First-principles data

## KRhSe2 (R3m, #160)
r2SCAN results
wavenumber of the lowest-lying optical phonon at the Brillouin zone centre (negative if imaginary): 101.7 1/cm

## B1 zirconium(IV) carbide, -2% axial strain in the [111] direction
HSE06 results
remark: without LO-TO splitting
top zone-centre optical mode: 429 1/cm
lab value: unstrained ZrC (Fm-3m): zone-centre TO phonon = 13 THz (zone-centre optical mode, TO and LO not distinguished)

## Sc4InGaN2 (P-6m2, #187)
r2SCAN results
electronic DOS in a window of about ±0.2 eV centered on the Fermi energy: 0.500 states/eV per atom

## PtRh3 (Pmm2, #25)
BEEF-vdW results
electronic DOS in a window of about ±0.2 eV centered on the Fermi energy: 2.080 states/eV per atom
mean magnitude of the group velocity on the Fermi surface: 2.753 10⁵ m/s

## WC-type niobium(III) nitride, -1% axial strain in the [11-20] direction
r2SCAN results
wavenumber of the lowest-lying optical phonon at the Brillouin zone centre (negative if imaginary): 523.2 1/cm

## MgIrNiGa (I-4m2, #119)
BEEF-vdW results
remark: doubtful: it relaxed to a cell whose proportions differ from the given one's by over 8%
electronic DOS in a window of about ±0.4 eV centered on the Fermi energy: 0.372 states/eV per atom

## LiMoOsGa (F-43m, #216)
HSE06 results
atomic volume: 13.6 Å^3/atom

## MgAlInS4 (P222)
LDA results
remark: doubtful: it includes the strain energy of another functional's geometry
energy of mixing ΔE_mix (reference states: MgIn2S4 and MgAl2S4, both in space group P-42m): -4.224 meV atom⁻¹

## Mg2ZnO3 (P3m1, #156), pressurized to 6 GPa
r2SCAN results
atomic volume: 11.3 Å^3/atom

## Sn4SSeTe2 (R3m), +2.4% biaxial strain in the (11-20) plane
HSE06 results
remark: doubtful: the cells may differ in a second way, such as a distortion that only some of them made, so their differences needn't come from the stated change
calculated bandgap: 0.31 eV

## HfZr3Al4 (Cm, #8)
r2SCAN results
electronic DOS in a window of about ±0.2 eV centered on the Fermi energy: 0.577 states/eV per atom

## CaSi2Al2 (P4/nmm, #129), in the CaGa2Al2 lattice
PBEsol results
calculated bandgap: 0.00 eV
lab value: unstrained CaSi2Al2 (CaSi2Al2 type, P-3m1): band gap = 0 eV (a metal, no gap)

## Sr2ScAlO6 (Fm-3m, #225)
MACE-MPA-0 (machine-learned potential) results
modulus of rigidity (Hill average): 47.30 GPa
Hill Young's modulus EH: 127.1 GPa
elastic stiffness c11: 228.6 GPa
elastic stiffness c12: 88.49 GPa
elastic stiffness c44: 36.19 GPa
Hill-averaged Poisson ratio: 0.343

## ScPtPdIn (F-43m, #216)
HSE06 results
wavenumber of the lowest-lying optical phonon at the Brillouin zone centre (negative if imaginary): 79.12 1/cm

## FeCo2AlC (P4/mmm, #123)
PBEsol+DMFT results
maximum long-time d-shell magnetic moment in the paramagnetic phase: 0.621 Bohr magnetons
maximum short-time (τ = 0) d-shell moment: 1.825 Bohr magnetons
quasiparticle mass enhancement: 1.864

## BeGaAlSe4 (I-4, #82), -0.8% equibiaxial strain in (001)
r2SCAN results
wavenumber of the lowest-lying optical phonon at the Brillouin zone centre (negative if imaginary): 97.37 1/cm

## In3AlP2As2 (Amm2, #38), +1.5% axial strain in the [001] direction
HSE06 results
atomic volume: 25.7 Å^3/atom

## ZrRuPdGa (F-43m, #216)
PBEsol results
electronic DOS in a window of about ±0.2 eV centered on the Fermi energy: 0.678 states/eV per atom
mean magnitude of the group velocity on the Fermi surface: 3.840 10⁵ m/s
Drude ħω_p (rms average over x, y and z): 4.394 eV
orientation-averaged ρλ product: 10.63 10⁻¹⁶ Ω m²

## Ca2Cl3F (Pmn21, #31)
PBEsol results
ε∞ (isotropic average): 3.180
n_avg (long-wavelength limit, mean over directions): 1.783

## BaAl2O4 (P6322), -0.75% uniaxial strain along [1-100]
PET-MAD-S 1.6+D3(BJ) (machine-learned potential) results
wavenumber of the lowest-lying optical phonon at the Brillouin zone centre (negative if imaginary): 75.07 1/cm

## GaAl2P3 (P63mc)
LDA results
calculated bandgap: 1.40 eV

## SrCaO4 (C2, #5), +3% equibiaxial strain in (001)
PBE0 results
calculated minimum direct energy gap: 6.276 eV

## Sc2Ti4O11 (C2/m, #12)
PBEsol results
atomic volume: 11.7 Å^3/atom

## silver gallium ditelluride (I-42d, #122), -1.5% axial strain in the [110] direction
HSE06 results
wavenumber of the lowest-lying optical phonon at the Brillouin zone centre (negative if imaginary): 32.95 1/cm